Simulation summary

K₂AuPSe₄ (space group P2₁/m) by r²SCAN+rVV10 -> formation energy -0.73 eV per atom
Ba3LaBi2 (space group P4/mmm) by DFT-PBE -> formation energy -0.78 eV per atom
ε-iron oxyhydroxide by r²SCAN+rVV10 -> net magnetic moment 0.00 μB per atom
CePt₂Sn₂ (space group P2₁/m) by DFT-r2SCAN (remark: the magnetic order is undecided) -> net magnetic moment 0.22 μB per atom
PaO₂H (space group Fm3̄m) by DFT-r2SCAN -> shear modulus 69 GPa, Young's modulus 191 GPa
NaBeN (space group Cmce) by DFT-r2SCAN -> density 2.36 g/cm³, energy above competing phases -50 meV/atom, cohesive energy 3.97 eV/atom
stannite-type Cu₂ZnSiTe₄ by DFT-r2SCAN -> formation energy -0.23 eV per atom
CaFeF₆ (space group C2/c) by r²SCAN+U -> volume 13.9 Å³ per atom